HfZrSi₄ [F222] was studied in DFT (PBE), where its density of states within about 0.4 eV of the Fermi level equals 0.330 states/eV per atom. A two-dimensional (2D) nanosheet of α-Bi₂Se₃ (3 layers) was studied in PBE+D3(BJ), where its cleavage energy equals 0.41 J/m². Within DFT-LDA, the (001) surface of pyrite-type OsS2 [Pa-3] (8.5 Å film) (remark: doubtful: it includes the strain energy of another functional's geometry) is found to have a surface energy of 1.85 J/m². Pd(111) surface [Fm-3m] (4.5 Å film) was studied in DFT (PBEsol), where its density of states within about 0.2 eV of the Fermi level equals 2.333 states/eV per atom. Within DFT-LDA, the point defect Sb_Sn (next to 4 Sn) in Sn₅Ge₃Si₂ [Cm] (1 in 15) (remark: doubtful) is found to have a density of states within about 0.4 eV of the Fermi level of 0.153 states/eV per atom. Within DFT (PBEsol), the (010) surface of In2AlSb2As [Imm2] (13.3 Å film) is found to have a mean distance to the nearest neighbour of 2.626 Å, a distance between the film's outermost nuclei of 11.46 Å and a shortest distance between two atoms of 2.553 Å. Within DFT (PBEsol), the neutral point defect V_Pd in L12 Pd₃Fe (32-atom cell, Pd-rich) is found to have a formation energy of 1.69 eV. Sn₃Si₅ [R3m] was studied in WC, where its density of states within about 0.4 eV of the Fermi level equals 0.058 states/eV per atom.